Relaxed structures from a DFT study of the reaction Al-O-H* + SiMe3(NMe2) → Al-O-SiMe3* + HNMe2 (next cycle's ligand exchange; following O-H* + AlMe3 → O-AlMe2* + CH4 and then O-AlMe2* + H2O → O-AlMe(OH)* + CH4 and then O-AlMe(OH)* + H2O → O-Al(OH)2* + CH4; the grafted Al is bonded to one O and one OH of the surface) on α-cristobalite SiO2(101) with 4.9 single silanols per nm²

They can include metastable forms, forms that only their symmetry keeps from distorting, and reference structures, such as a clean host or a free molecule. Many lattices were held, and may come from another functional. Learned potentials proposed many of the starting structures, and made any amorphous part.

A slab (1 Al, 5 C, 32 H, 1 N, 66 O and 33 Si atoms), relaxed in r2SCAN+rVV10 with the first 40 atoms held:
138
Lattice="12.8567 0 0 -2.0524 12.6918 0 0 0 27.5" pbc="T T F"
H 7.08 2.814 6
H 3.353 5.987 6
H -0.375 9.16 6
H 8.755 12.333 6
H 1.73 0.184 6.474
H 10.859 3.357 6.474
H 7.132 6.53 6.474
H 3.405 9.703 6.474
O 5.86 1.102 7.332
O 2.133 4.275 7.332
O 11.262 7.448 7.332
O 7.535 10.621 7.332
Si 6.589 2.542 7.355
Si 2.862 5.715 7.355
Si -0.866 8.888 7.355
Si 8.264 12.061 7.355
Si 2.254 0.294 7.843
O 9.266 0.518 7.774
Si 11.383 3.467 7.843
O 5.539 3.691 7.774
Si 7.656 6.64 7.843
O 1.812 6.864 7.774
Si 3.929 9.813 7.843
O 10.942 10.037 7.774
O 0 2.816 7.898
O 9.129 5.989 7.898
O 5.402 9.162 7.898
O 1.675 12.335 7.898
Si 5.232 0.017 8.345
O 2.383 1.84 8.29
Si 1.505 3.19 8.345
O 11.512 5.013 8.29
Si 10.634 6.363 8.345
O 7.785 8.186 8.29
Si 6.907 9.536 8.345
O 4.058 11.358 8.29
O 7.806 2.577 8.414
O 4.078 5.75 8.414
O 0.351 8.923 8.414
O 9.48 12.096 8.414
Si 1.651 8.06 8.849
Si 9.11 1.72 8.856
O 10.406 2.681 8.866
Si 5.377 4.893 8.851
O 6.679 5.851 8.863
O 2.951 9.021 8.864
Si 10.784 11.237 8.858
O -0.775 12.197 8.863
O 5.194 0.675 9.822
O 1.517 3.869 9.799
O 10.647 7.006 9.825
O 6.915 10.189 9.824
O 5.199 4.313 10.346
O 1.469 7.422 10.321
O 8.962 1.149 10.37
O 10.612 10.66 10.358
O 0.052 2.236 11.235
Si 0.834 3.66 11.238
Si 4.5 0.521 11.275
O 9.12 5.419 11.262
Si 9.954 6.809 11.262
O 5.404 8.592 11.261
Si 6.234 9.978 11.264
O 1.669 11.798 11.324
O -0.211 4.867 11.523
O 3.539 1.76 11.626
O 8.965 8.051 11.568
O 5.239 11.214 11.597
Si 9.424 1.418 11.904
Si 5.628 4.578 11.882
Si 1.914 7.711 11.851
Si 11.079 10.91 11.896
O 2.038 9.292 12.088
O 9.484 2.993 12.237
O 7.09 3.959 12.199
O 5.786 6.159 12.195
O 3.379 7.106 12.177
O -0.326 10.29 12.204
O -1.673 12.486 12.214
O 10.887 0.849 12.252
O 5.731 0.547 12.35
Si 12.463 1.195 12.403
O 1.98 3.747 12.357
Si 8.637 4.357 12.391
O 11.096 6.809 12.412
Si 4.923 7.51 12.377
O 7.386 10.001 12.401
Si 1.241 10.664 12.42
Si -0.416 5.95 12.711
Si 8.729 9.153 12.733
Si 4.994 12.391 12.665
O 8.343 0.633 12.846
Si 3.267 2.852 12.831
O 0.84 6.967 12.814
O 9.985 10.162 12.839
O 4.553 3.878 12.852
O -0.046 1.863 13.847
O 8.888 5.005 13.872
O 5.173 8.143 13.861
O 1.638 11.14 13.88
H 0.906 1.889 14.086
O -0.723 5.179 14.117
H 6.098 8.162 14.149
O 8.375 8.406 14.141
O 4.571 11.67 14.125
O 2.969 2.234 14.249
H -0.345 4.295 14.218
H 9.812 4.984 14.166
H 8.783 7.547 14.301
H 5.061 10.895 14.441
H 3.962 1.06 14.913
H 5.986 4.252 14.921
Al 2.829 11.667 15.01
H 3.831 5.106 15.251
H 6.319 2.563 15.37
H 4.002 2.832 15.382
O 4.645 0.605 15.465
C 5.944 3.521 15.727
N 4.533 3.341 16.157
C 3.838 4.652 16.244
O 3.331 10.569 16.229
H 2.946 9.698 16.311
H 2.213 1.717 16.623
H 6.545 3.874 16.568
H 2.809 4.495 16.57
H 4.353 5.307 16.946
H 6.567 1.264 17.219
C 2.669 1.524 17.598
H 2.749 0.44 17.698
Si 4.352 2.304 17.707
H 5.493 0.151 18.024
C 5.816 1.194 18.006
H 2 1.899 18.378
H 6.294 1.435 18.961
C 4.366 3.584 19.076
H 5.287 4.177 19.09
H 3.516 4.27 19.057
H 4.326 3.045 20.029

A slab (1 Al, 5 C, 32 H, 1 N, 66 O and 33 Si atoms), relaxed in r2SCAN+rVV10 with the first 40 atoms held:
138
Lattice="12.8567 0 0 -2.0524 12.6918 0 0 0 27.5" pbc="T T F"
H 7.08 2.814 6
H 3.353 5.987 6
H -0.375 9.16 6
H 8.755 12.333 6
H 1.73 0.184 6.474
H 10.859 3.357 6.474
H 7.132 6.53 6.474
H 3.405 9.703 6.474
O 5.86 1.102 7.332
O 2.133 4.275 7.332
O 11.262 7.448 7.332
O 7.535 10.621 7.332
Si 6.589 2.542 7.355
Si 2.862 5.715 7.355
Si -0.866 8.888 7.355
Si 8.264 12.061 7.355
Si 2.254 0.294 7.843
O 9.266 0.518 7.774
Si 11.383 3.467 7.843
O 5.539 3.691 7.774
Si 7.656 6.64 7.843
O 1.812 6.864 7.774
Si 3.929 9.813 7.843
O 10.942 10.037 7.774
O 0 2.816 7.898
O 9.129 5.989 7.898
O 5.402 9.162 7.898
O 1.675 12.335 7.898
Si 5.232 0.017 8.345
O 2.383 1.84 8.29
Si 1.505 3.19 8.345
O 11.512 5.013 8.29
Si 10.634 6.363 8.345
O 7.785 8.186 8.29
Si 6.907 9.536 8.345
O 4.058 11.358 8.29
O 7.806 2.577 8.414
O 4.078 5.75 8.414
O 0.351 8.923 8.414
O 9.48 12.096 8.414
Si 9.11 1.721 8.856
O 10.408 2.68 8.867
Si 5.376 4.891 8.852
O 6.679 5.849 8.865
Si 1.65 8.061 8.851
O 2.953 9.02 8.866
Si 10.784 11.237 8.859
O -0.775 12.197 8.864
O 5.196 0.678 9.819
O 1.523 3.886 9.786
O 10.662 6.998 9.83
O 6.905 10.174 9.832
O 5.182 4.306 10.345
O 1.46 7.443 10.332
O 8.96 1.157 10.371
O 10.616 10.666 10.363
O 0.094 2.204 11.2
Si 0.848 3.642 11.219
O 9.132 5.393 11.237
Si 4.518 0.482 11.275
Si 9.97 6.781 11.264
O 5.427 8.559 11.291
Si 6.247 9.953 11.284
O 1.719 11.741 11.299
O -0.22 4.822 11.521
O 3.519 1.688 11.648
O 8.986 8.021 11.58
O 5.248 11.181 11.637
Si 9.431 1.413 11.904
Si 5.628 4.538 11.883
Si 1.913 7.694 11.867
Si 11.09 10.899 11.902
O 10.902 0.848 12.228
O 7.1 3.926 12.157
O 5.775 6.114 12.224
O 3.378 7.075 12.164
O 2.04 9.263 12.172
O -0.309 10.288 12.198
O -1.666 12.473 12.242
O 5.753 0.537 12.339
O 9.498 2.984 12.262
O 2.013 3.749 12.316
Si 12.477 1.19 12.383
Si 8.636 4.344 12.374
O 11.104 6.756 12.425
Si 4.922 7.473 12.392
O 7.413 9.976 12.406
Si 1.256 10.66 12.437
Si -0.405 5.9 12.715
Si 8.751 9.126 12.744
Si 5.008 12.379 12.685
O 8.365 0.615 12.845
Si 3.261 2.812 12.814
O 0.848 6.92 12.82
O 10.006 10.137 12.844
O 4.573 3.802 12.852
O -0.034 1.907 13.807
O 8.861 5.031 13.842
O 5.136 8.087 13.888
O 1.631 11.211 13.874
H 0.927 1.932 14.034
H -0.427 4.157 14.111
O -0.652 5.101 14.122
O 2.866 2.231 14.232
H 9.769 4.979 14.175
H 6.052 8.112 14.2
O 8.413 8.374 14.153
O 4.566 11.705 14.154
H 8.753 7.477 14.259
H 3.345 5.38 14.509
H 5.027 10.93 14.509
Al 2.814 11.713 15.037
H 4.004 1.146 15.061
H 3.122 3.196 15.313
H 5.289 4.269 15.294
H 1.818 5.265 15.403
C 2.905 5.259 15.501
O 4.649 0.623 15.579
N 3.358 3.966 16.08
H 3.224 6.086 16.137
C 4.837 3.945 16.233
H 2.882 9.679 16.228
O 3.336 10.516 16.155
H 0.715 2.211 16.383
H 5.157 2.923 16.442
H 0.234 3.909 16.541
H 5.141 4.622 17.035
C 0.726 3.076 17.051
H 3.598 1.301 17.532
Si 2.447 3.486 17.603
H 0.115 2.826 17.925
C 3.338 2.029 18.31
H 1.893 5.803 18.335
C 2.472 4.965 18.732
H 4.263 2.319 18.816
H 3.487 5.318 18.94
H 2.698 1.536 19.049
H 2.026 4.687 19.692

A slab (1 Al, 5 C, 32 H, 1 N, 66 O and 33 Si atoms), relaxed in r2SCAN+rVV10 with the first 40 atoms held:
138
Lattice="12.8567 0 0 -2.0524 12.6918 0 0 0 27.5" pbc="T T F"
H 7.08 2.814 6
H 3.353 5.987 6
H -0.375 9.16 6
H 8.755 12.333 6
H 1.73 0.184 6.474
H 10.859 3.357 6.474
H 7.132 6.53 6.474
H 3.405 9.703 6.474
O 5.86 1.102 7.332
O 2.133 4.275 7.332
O 11.262 7.448 7.332
O 7.535 10.621 7.332
Si 6.589 2.542 7.355
Si 2.862 5.715 7.355
Si -0.866 8.888 7.355
Si 8.264 12.061 7.355
Si 2.254 0.294 7.843
O 9.266 0.518 7.774
Si 11.383 3.467 7.843
O 5.539 3.691 7.774
Si 7.656 6.64 7.843
O 1.812 6.864 7.774
Si 3.929 9.813 7.843
O 10.942 10.037 7.774
O 0 2.816 7.898
O 9.129 5.989 7.898
O 5.402 9.162 7.898
O 1.675 12.335 7.898
Si 5.232 0.017 8.345
O 2.383 1.84 8.29
Si 1.505 3.19 8.345
O 11.512 5.013 8.29
Si 10.634 6.363 8.345
O 7.785 8.186 8.29
Si 6.907 9.536 8.345
O 4.058 11.358 8.29
O 7.806 2.577 8.414
O 4.078 5.75 8.414
O 0.351 8.923 8.414
O 9.48 12.096 8.414
Si 1.648 8.062 8.85
Si 9.108 1.719 8.852
O 10.407 2.677 8.868
Si 5.379 4.892 8.855
O 6.679 5.851 8.865
O 2.952 9.019 8.866
Si 10.783 11.237 8.855
O -0.775 12.197 8.865
O 5.23 0.683 9.814
O 1.526 3.838 9.82
O 10.656 7.019 9.817
O 6.9 10.182 9.831
O 1.44 7.448 10.327
O 8.935 1.132 10.355
O 5.212 4.316 10.357
O 10.6 10.655 10.351
Si 4.527 0.462 11.247
O 0.065 2.19 11.247
O 9.166 5.379 11.213
O 1.719 11.727 11.231
Si 0.853 3.608 11.263
Si 9.971 6.788 11.252
O 5.444 8.543 11.269
Si 6.252 9.943 11.286
O 3.537 1.679 11.602
O -0.174 4.818 11.576
O 8.963 8.003 11.585
O 5.24 11.158 11.662
Si 9.421 1.381 11.882
Si 5.661 4.544 11.898
Si 1.919 7.692 11.855
Si 11.091 10.876 11.885
O 3.385 7.062 12.102
O -0.301 10.261 12.14
O 10.878 0.772 12.181
O 9.519 2.953 12.215
O 7.136 3.945 12.19
O 2.064 9.263 12.16
O -1.658 12.447 12.235
O 5.729 0.51 12.347
O 5.78 6.116 12.253
Si 12.44 1.138 12.392
O 2.003 3.651 12.396
Si 8.692 4.331 12.358
O 11.122 6.791 12.39
Si 4.916 7.475 12.38
O 7.42 9.975 12.403
Si 1.256 10.652 12.376
Si -0.404 5.933 12.73
Si 8.75 9.115 12.749
Si 4.997 12.368 12.692
O 8.344 0.616 12.841
Si 3.318 2.782 12.787
O 4.607 3.769 12.846
O 0.863 6.936 12.826
O 10.022 10.108 12.833
O 8.975 4.996 13.82
O 1.612 11.259 13.798
O -0.153 1.801 13.854
O 5.08 8.142 13.855
H 9.897 4.968 14.122
O -0.767 5.207 14.146
H 0.766 1.765 14.17
O 2.949 2.096 14.192
O 8.415 8.393 14.168
O 4.541 11.731 14.177
H -0.326 4.374 14.349
H 5.949 8.052 14.269
H 8.836 7.546 14.354
H 5.03 10.995 14.579
H 3.573 1.518 14.709
H 7.077 3.943 14.952
H 5.228 5.396 15.019
Al 2.777 11.635 15.003
H 6.7 6.312 15.461
O 4.512 0.499 15.664
C 6.033 5.476 15.753
N 6.732 4.21 15.868
H 2.983 9.52 16.089
O 3.298 10.423 16.092
H 8.519 5.159 16.575
H 4.571 3.382 16.724
H 8.455 3.388 16.733
H 5.584 5.738 16.716
C 7.856 4.3 16.783
H 2.902 2.815 16.965
H 6.971 1.508 17.21
Si 4.562 0.993 17.255
C 3.929 2.738 17.331
C 6.329 0.881 17.834
H 7.486 4.406 17.808
H 4.635 12.54 17.778
H 0.398 12.55 17.885
H 1.798 11.526 18.246
C 1.424 12.554 18.267
H 3.948 3.11 18.361
H 6.439 1.215 18.87
H 3.436 0.184 19.313

A slab (1 Al, 5 C, 32 H, 1 N, 66 O and 33 Si atoms), relaxed in r2SCAN+rVV10 with the first 40 atoms held:
138
Lattice="12.8567 0 0 -2.0524 12.6918 0 0 0 27.5" pbc="T T F"
H 7.08 2.814 6
H 3.353 5.987 6
H -0.375 9.16 6
H 8.755 12.333 6
H 1.73 0.184 6.474
H 10.859 3.357 6.474
H 7.132 6.53 6.474
H 3.405 9.703 6.474
O 5.86 1.102 7.332
O 2.133 4.275 7.332
O 11.262 7.448 7.332
O 7.535 10.621 7.332
Si 6.589 2.542 7.355
Si 2.862 5.715 7.355
Si -0.866 8.888 7.355
Si 8.264 12.061 7.355
Si 2.254 0.294 7.843
O 9.266 0.518 7.774
Si 11.383 3.467 7.843
O 5.539 3.691 7.774
Si 7.656 6.64 7.843
O 1.812 6.864 7.774
Si 3.929 9.813 7.843
O 10.942 10.037 7.774
O 0 2.816 7.898
O 9.129 5.989 7.898
O 5.402 9.162 7.898
O 1.675 12.335 7.898
Si 5.232 0.017 8.345
O 2.383 1.84 8.29
Si 1.505 3.19 8.345
O 11.512 5.013 8.29
Si 10.634 6.363 8.345
O 7.785 8.186 8.29
Si 6.907 9.536 8.345
O 4.058 11.358 8.29
O 7.806 2.577 8.414
O 4.078 5.75 8.414
O 0.351 8.923 8.414
O 9.48 12.096 8.414
Si 1.646 8.063 8.843
Si 9.107 1.72 8.853
O 10.409 2.674 8.867
Si 5.377 4.895 8.863
O 6.684 5.845 8.864
O 2.954 9.015 8.869
Si 10.781 11.238 8.852
O -0.774 12.195 8.865
O 5.25 0.689 9.812
O 1.554 3.82 9.829
O 10.649 6.999 9.828
O 6.939 10.131 9.846
O 1.399 7.441 10.31
O 10.586 10.662 10.346
O 8.928 1.144 10.358
O 5.176 4.376 10.381
O 1.782 11.641 11.135
Si 4.566 0.388 11.24
O 0.098 2.131 11.211
O 9.208 5.32 11.242
Si 0.889 3.545 11.268
Si 9.993 6.739 11.275
O 5.507 8.45 11.302
Si 6.312 9.849 11.302
O -0.147 4.74 11.597
O 8.981 7.941 11.641
O 5.287 11.071 11.627
O 3.554 1.568 11.651
Si 1.918 7.644 11.824
Si 9.428 1.359 11.886
Si 5.641 4.543 11.929
Si -1.746 10.858 11.867
O 3.378 6.991 12.006
O 10.894 0.751 12.142
O 7.121 3.927 12.122
O -0.275 10.231 12.054
O 2.082 9.206 12.173
O 5.769 0.402 12.342
O 9.497 2.916 12.289
Si 1.278 10.609 12.302
O -1.628 12.422 12.256
Si 12.453 1.106 12.369
O 2.023 3.544 12.419
Si 8.663 4.3 12.384
O 5.735 6.085 12.419
O 11.162 6.727 12.393
Si 4.868 7.455 12.429
O 7.462 9.895 12.436
Si -0.376 5.864 12.738
Si 5.052 12.274 12.656
O 8.378 0.539 12.829
Si 3.348 2.691 12.814
O 4.619 3.693 12.85
O 0.886 6.877 12.81
Si 8.82 9.071 12.8
O 10.063 10.098 12.83
O 1.624 11.292 13.694
O -0.167 1.805 13.825
O 8.838 4.984 13.85
O 4.97 8.198 13.86
O 4.651 11.563 14.131
H 0.735 1.735 14.176
O 3.014 2.028 14.246
O -0.672 5.149 14.173
H 9.742 5.075 14.181
H -0.38 4.233 14.269
O 8.731 8.411 14.274
H 8.269 7.57 14.358
H 4.248 8.627 14.374
H 5.16 10.776 14.392
H -0.091 8.387 14.547
H 3.606 1.389 14.703
Al 2.878 11.338 14.87
H 1.649 6.875 15.112
H -0.078 10.013 15.224
C -0.43 8.991 15.394
H 11.332 9.005 15.358
O 3.352 9.808 15.498
O 4.615 0.148 15.665
H 3.288 6.852 15.785
C 2.221 6.83 16.04
H 2.747 9.218 16.03
H 5.156 0.511 16.366
H 2.014 5.863 16.524
H -0.717 6.036 16.673
N 1.887 7.966 16.904
Si 0.159 8.327 17.029
C -0.796 6.782 17.469
H 10.998 7.013 17.597
H 3.733 7.893 17.905
C 2.663 7.903 18.142
H 0.605 10.489 18.176
C -0.051 9.63 18.349
H -1.081 10 18.328
H -0.441 6.328 18.399
H 2.444 7 18.733
H 2.464 8.778 18.762
H 0.142 9.25 19.355

A slab (1 Al, 5 C, 32 H, 1 N, 66 O and 33 Si atoms), relaxed in r2SCAN+rVV10 with the first 40 atoms held:
138
Lattice="12.8567 0 0 -2.0524 12.6918 0 0 0 27.5" pbc="T T F"
H 7.08 2.814 6
H 3.353 5.987 6
H -0.375 9.16 6
H 8.755 12.333 6
H 1.73 0.184 6.474
H 10.859 3.357 6.474
H 7.132 6.53 6.474
H 3.405 9.703 6.474
O 5.86 1.102 7.332
O 2.133 4.275 7.332
O 11.262 7.448 7.332
O 7.535 10.621 7.332
Si 6.589 2.542 7.355
Si 2.862 5.715 7.355
Si -0.866 8.888 7.355
Si 8.264 12.061 7.355
Si 2.254 0.294 7.843
O 9.266 0.518 7.774
Si 11.383 3.467 7.843
O 5.539 3.691 7.774
Si 7.656 6.64 7.843
O 1.812 6.864 7.774
Si 3.929 9.813 7.843
O 10.942 10.037 7.774
O 0 2.816 7.898
O 9.129 5.989 7.898
O 5.402 9.162 7.898
O 1.675 12.335 7.898
Si 5.232 0.017 8.345
O 2.383 1.84 8.29
Si 1.505 3.19 8.345
O 11.512 5.013 8.29
Si 10.634 6.363 8.345
O 7.785 8.186 8.29
Si 6.907 9.536 8.345
O 4.058 11.358 8.29
O 7.806 2.577 8.414
O 4.078 5.75 8.414
O 0.351 8.923 8.414
O 9.48 12.096 8.414
Si 9.107 1.721 8.85
Si 1.647 8.062 8.845
O 10.409 2.675 8.866
Si 5.376 4.894 8.86
O 6.682 5.846 8.864
O 2.953 9.016 8.868
Si 10.782 11.239 8.852
O -0.774 12.196 8.864
O 5.247 0.689 9.813
O 1.557 3.826 9.827
O 10.642 7.003 9.828
O 6.929 10.136 9.845
O 1.408 7.436 10.311
O 10.596 10.665 10.349
O 8.932 1.138 10.352
O 5.174 4.357 10.372
Si 4.561 0.403 11.242
O 0.097 2.149 11.21
O 1.776 11.657 11.158
Si 0.89 3.562 11.266
O 9.187 5.355 11.259
Si 9.987 6.763 11.281
O 5.487 8.483 11.325
Si 6.301 9.876 11.304
O 3.549 1.584 11.648
O -0.142 4.761 11.59
O 8.99 7.979 11.645
O 5.287 11.108 11.627
Si 1.925 7.646 11.826
Si 9.44 1.377 11.872
Si 5.649 4.533 11.914
Si -1.738 10.872 11.871
O 3.386 6.993 12.018
O 10.9 0.756 12.138
O 7.125 3.904 12.106
O -0.273 10.238 12.078
O 9.523 2.938 12.248
O 2.092 9.212 12.156
O -1.617 12.439 12.247
O 5.763 0.429 12.345
Si 1.285 10.609 12.314
Si 12.457 1.119 12.365
O 2.021 3.558 12.422
Si 8.66 4.303 12.38
O 5.758 6.082 12.371
O 11.161 6.743 12.393
Si 4.884 7.445 12.433
O 7.457 9.928 12.432
Si -0.375 5.88 12.737
Si 5.057 12.316 12.652
O 8.382 0.581 12.826
Si 3.347 2.708 12.812
O 4.622 3.704 12.848
O 0.884 6.895 12.816
Si 8.815 9.108 12.803
O 10.067 10.123 12.84
O 1.637 11.262 13.719
O -0.17 1.818 13.822
O 8.811 4.943 13.864
O 5.015 8.101 13.901
O 4.671 11.629 14.14
H 0.73 1.756 14.177
O 3.018 2.038 14.246
H -0.431 4.217 14.23
H 9.707 5.12 14.181
O -0.672 5.151 14.165
O 8.707 8.465 14.282
H 8.044 7.782 14.421
H 4.345 8.65 14.379
H 5.225 10.895 14.452
H 3.6 1.391 14.696
H 3.106 6.278 14.727
Al 2.909 11.315 14.873
H 0.781 7.578 15.153
H 1.704 5.343 15.262
O 3.469 9.787 15.44
C 2.699 5.689 15.554
O 4.604 0.074 15.739
H 3.336 4.805 15.67
H 0.342 9.176 15.77
H 2.9 9.157 15.975
C 0.614 8.154 16.063
H 5.15 0.418 16.445
H -0.246 7.721 16.598
H 4.93 7.62 16.883
N 1.83 8.177 16.879
Si 2.673 6.647 17.148
C 4.415 7.06 17.669
H 1.404 10.051 17.745
H 4.977 6.137 17.844
C 1.647 9.026 18.055
H 0.767 5.447 18.2
C 1.806 5.654 18.476
H 2.302 4.69 18.629
H 4.462 7.646 18.591
H 2.565 9.066 18.646
H 0.831 8.673 18.703
H 1.798 6.176 19.437

A slab (1 Al, 5 C, 32 H, 1 N, 66 O and 33 Si atoms), relaxed in r2SCAN+rVV10 with the first 40 atoms held:
138
Lattice="12.8567 0 0 -2.0524 12.6918 0 0 0 27.5" pbc="T T F"
H 7.08 2.814 6
H 3.353 5.987 6
H -0.375 9.16 6
H 8.755 12.333 6
H 1.73 0.184 6.474
H 10.859 3.357 6.474
H 7.132 6.53 6.474
H 3.405 9.703 6.474
O 5.86 1.102 7.332
O 2.133 4.275 7.332
O 11.262 7.448 7.332
O 7.535 10.621 7.332
Si 6.589 2.542 7.355
Si 2.862 5.715 7.355
Si -0.866 8.888 7.355
Si 8.264 12.061 7.355
Si 2.254 0.294 7.843
O 9.266 0.518 7.774
Si 11.383 3.467 7.843
O 5.539 3.691 7.774
Si 7.656 6.64 7.843
O 1.812 6.864 7.774
Si 3.929 9.813 7.843
O 10.942 10.037 7.774
O 0 2.816 7.898
O 9.129 5.989 7.898
O 5.402 9.162 7.898
O 1.675 12.335 7.898
Si 5.232 0.017 8.345
O 2.383 1.84 8.29
Si 1.505 3.19 8.345
O 11.512 5.013 8.29
Si 10.634 6.363 8.345
O 7.785 8.186 8.29
Si 6.907 9.536 8.345
O 4.058 11.358 8.29
O 7.806 2.577 8.414
O 4.078 5.75 8.414
O 0.351 8.923 8.414
O 9.48 12.096 8.414
Si 1.647 8.06 8.846
Si 9.107 1.72 8.851
O 10.408 2.675 8.867
Si 5.379 4.895 8.85
O 6.681 5.85 8.864
O 2.951 9.017 8.867
Si 10.784 11.238 8.855
O -0.775 12.198 8.864
O 5.229 0.683 9.819
O 1.546 3.837 9.819
O 10.637 7.002 9.829
O 6.926 10.166 9.833
O 5.195 4.324 10.349
O 1.42 7.422 10.31
O 8.926 1.133 10.352
O 10.62 10.665 10.356
O 0.079 2.176 11.216
O 1.741 11.702 11.213
Si 4.547 0.437 11.261
Si 0.873 3.59 11.259
O 9.188 5.372 11.285
Si 9.988 6.782 11.29
O 5.453 8.53 11.277
Si 6.281 9.915 11.285
O -0.155 4.793 11.581
O 8.991 8.003 11.64
O 5.267 11.143 11.621
O 3.552 1.638 11.659
Si 1.934 7.65 11.826
Si 9.431 1.372 11.874
Si 5.673 4.558 11.877
Si -1.735 10.882 11.886
O 3.398 7.003 12.035
O 10.893 0.755 12.14
O 7.13 3.909 12.131
O 2.096 9.224 12.116
O -0.272 10.258 12.141
O 9.522 2.935 12.234
O -1.621 12.456 12.242
O 5.812 6.122 12.255
Si 1.295 10.613 12.348
O 5.754 0.461 12.36
Si 12.448 1.132 12.361
O 2.013 3.603 12.401
Si 8.672 4.304 12.393
O 11.166 6.774 12.399
Si 4.91 7.462 12.382
O 7.436 9.951 12.413
Si -0.371 5.905 12.742
Si 5.035 12.334 12.668
O 8.376 0.582 12.839
Si 3.355 2.778 12.806
O 4.609 3.81 12.834
O 0.897 6.911 12.827
Si 8.792 9.131 12.795
O 10.051 10.14 12.842
O -0.179 1.827 13.823
O 1.707 11.195 13.769
O 8.846 4.907 13.889
O 5.12 8.069 13.859
H 0.723 1.76 14.172
H -0.44 4.224 14.211
H 9.741 5.141 14.17
O -0.664 5.163 14.162
O 4.654 11.619 14.152
O 3.154 2.118 14.258
O 8.645 8.491 14.272
H 7.862 7.953 14.438
H 4.448 8.573 14.384
H 6.344 2.482 14.465
H 5.31 11.001 14.51
H 5.922 5.594 14.776
H 3.564 2.662 15.041
Al 2.946 11.179 14.956
H 3.532 5.311 15.247
O 3.569 9.611 15.399
C 6.573 2.419 15.533
H 7.659 2.509 15.646
H 2.11 4.412 15.793
C 6.167 5.459 15.832
H 6.266 1.432 15.893
H 7.25 5.585 15.924
H 4.023 0.254 15.977
C 3.124 4.723 16.072
H 3.237 9.154 16.172
O 2.65 12.305 16.206
N 3.952 3.538 16.315
H 5.681 6.262 16.393
Si 5.721 3.773 16.477
H 2.363 2.338 17.01
H 3.042 5.369 16.958
C 3.347 2.687 17.346
H 3.973 1.811 17.534
H 3.21 3.221 18.297
C 6.183 3.679 18.287
H 7.247 3.909 18.404
H 6.016 2.686 18.712
H 5.626 4.403 18.89

A slab (1 Al, 5 C, 32 H, 1 N, 66 O and 33 Si atoms), relaxed in r2SCAN+rVV10 with the first 40 atoms held:
138
Lattice="12.8567 0 0 -2.0524 12.6918 0 0 0 27.5" pbc="T T F"
H 7.08 2.814 6
H 3.353 5.987 6
H -0.375 9.16 6
H 8.755 12.333 6
H 1.73 0.184 6.474
H 10.859 3.357 6.474
H 7.132 6.53 6.474
H 3.405 9.703 6.474
O 5.86 1.102 7.332
O 2.133 4.275 7.332
O 11.262 7.448 7.332
O 7.535 10.621 7.332
Si 6.589 2.542 7.355
Si 2.862 5.715 7.355
Si -0.866 8.888 7.355
Si 8.264 12.061 7.355
Si 2.254 0.294 7.843
O 9.266 0.518 7.774
Si 11.383 3.467 7.843
O 5.539 3.691 7.774
Si 7.656 6.64 7.843
O 1.812 6.864 7.774
Si 3.929 9.813 7.843
O 10.942 10.037 7.774
O 0 2.816 7.898
O 9.129 5.989 7.898
O 5.402 9.162 7.898
O 1.675 12.335 7.898
Si 5.232 0.017 8.345
O 2.383 1.84 8.29
Si 1.505 3.19 8.345
O 11.512 5.013 8.29
Si 10.634 6.363 8.345
O 7.785 8.186 8.29
Si 6.907 9.536 8.345
O 4.058 11.358 8.29
O 7.806 2.577 8.414
O 4.078 5.75 8.414
O 0.351 8.923 8.414
O 9.48 12.096 8.414
Si 9.108 1.72 8.849
Si 1.646 8.064 8.844
Si 10.777 11.24 8.842
O 10.409 2.677 8.864
Si 5.377 4.892 8.858
O 6.681 5.848 8.866
O 2.955 9.013 8.872
O -0.771 12.188 8.869
O 5.277 0.642 9.835
O 1.577 3.842 9.818
O 10.67 7.004 9.827
O 6.91 10.136 9.85
O 8.946 1.131 10.341
O 1.388 7.459 10.319
O 10.53 10.662 10.329
O 5.191 4.324 10.362
O 0.199 2.075 11.154
O 1.908 11.573 11.241
Si 4.687 0.327 11.305
Si 0.944 3.509 11.256
O 9.257 5.324 11.251
Si 10.053 6.731 11.289
Si 6.346 9.88 11.344
O 5.569 8.46 11.37
O -0.118 4.665 11.635
O 3.623 1.48 11.7
O 9.054 7.929 11.69
Si 1.967 7.592 11.817
Si -1.706 10.827 11.809
O 5.337 11.072 11.758
Si 9.488 1.351 11.852
Si 5.708 4.473 11.893
O 3.442 6.951 11.891
O -0.245 10.152 11.858
O 10.961 0.716 12.054
O 7.191 3.858 12.062
O 9.617 2.917 12.22
O -1.559 12.38 12.236
Si 12.51 1.068 12.306
O 2.105 9.136 12.27
Si 1.268 10.528 12.303
O 5.86 0.37 12.415
O 2.099 3.509 12.387
Si 8.725 4.258 12.356
O 5.808 6.021 12.352
O 11.247 6.71 12.383
Si 4.924 7.374 12.392
O 7.565 9.916 12.41
O 8.462 0.602 12.835
Si 3.412 2.652 12.798
O 4.695 3.637 12.842
Si -0.317 5.815 12.753
O 0.977 6.788 12.824
Si 8.889 9.085 12.814
Si 5.162 12.27 12.843
O 10.179 10.063 12.854
O -0.14 1.799 13.755
O 8.857 4.894 13.847
O 1.312 11.144 13.77
O 4.944 7.927 13.913
H 0.766 1.768 14.1
H 9.755 5.04 14.172
O -0.636 5.131 14.199
H 4.295 8.593 14.203
O 3.029 2.04 14.257
H -0.408 4.195 14.275
O 8.793 8.474 14.315
O 5.064 11.748 14.365
H 8.114 7.809 14.467
H -0.564 9.318 14.601
H 4.502 10.975 14.576
H 3.553 1.34 14.676
H 0.907 8.349 14.84
H -1.675 11.555 14.78
C 0.071 8.837 15.347
O 3.354 9.85 15.267
Al 1.945 10.913 15.338
H 1.593 0.003 15.381
C -1.292 12.05 15.674
H -0.511 8.073 15.871
H 12.815 0.001 16.051
H 3.834 9.654 16.076
H 5.111 0.076 16.225
O 2.167 12.417 16.158
N 0.592 9.852 16.32
H 10.203 9.26 16.468
H 1.979 8.399 16.995
Si -0.807 10.847 16.988
C 1.276 9.118 17.422
C 10.657 9.675 17.372
H 9.876 10.236 17.897
H 0.552 8.568 18.032
H 10.951 8.847 18.025
H 1.815 9.82 18.061
H 0.725 12.273 18.29
C -0.18 11.701 18.514
H -0.944 12.406 18.859
H 0.025 11.013 19.339
